We ran PBEsol on rhombohedral PtNiSi4 (#166) (with the lattice vectors of CoNiSi4) and found that its computed band gap is 0.00 eV.
When dolomite CaMgC2O6 (#148) is calculated with HSE06@PBE, the computed band gap is 7.27 eV.